Compound; Symmetry; Functional; Lattice constant a [Å]; Lattice constant c [Å]; experimental value
θ-copper dialuminide; I4/mcm, tetragonal; vdW-DF3-opt2; 6.058; 4.818; a = 6.064, c = 4.888 Å (C16 type)